First-principles data

Tb2Ti2O5S2 [I4/mmm, no. 139], O vacancy, site 8g at 0 0.5 0.1, in the growth that favours it most
functional: r²SCAN with HSE06 band edges
remark: further charges may be stable
formation energy (charge +2, Fermi level at VBM): -1.47 eV
formation energy (charge 0, Fermi level at VBM): 1.54 eV

NASICON-type RbSn2(PO4)3, Al on the Sn site, site 6c at 0 0 0.15
functional: r²SCAN with HSE06 band edges
remark: further charges may be stable
(0/1−) acceptor level above the valence band: 2.02 eV
(0/1−) acceptor level below the conduction band: 3.69 eV

AgZn2AlTe4 [I-42m], Mn on Zn's site
functional: r²SCAN+rVV10 with HSE06 band edges
number of unpaired electrons in the 0 charge state: 5

ScxHf1−xN (x = 0.5) [Fm-3m, no. 225], random solid solution
functional: DFT (r2SCAN)
remark: Its Hf was calculated without spin, though such an ion may have a moment. In our three tests the state with spin was the lower, so these values may be a wrong state's
energy of mixing: -76.7 meV atom⁻¹
Ω (regular solution model): -0.614 eV per shared site
crystal density: 9.12 g cm⁻³
excess volume relative to Vegard's law: -0.3 %